Calculated properties

| formula | space group | method | result |
|---|---|---|---|
| tetragonal KSbBr6 | P4_2/m, no. 84 | hybrid DFT (HSE06) | calculated Eg 2.05 eV |
| monoclinic UZnSrO5 | C2/c, no. 15 | DFT (r2SCAN) | mean Sr Bader volume 18.2 Å3; mean Zn Bader volume 11.4 Å3; mean U Bader volume 14.2 Å3; mean O Bader volume 16.0 Å3 |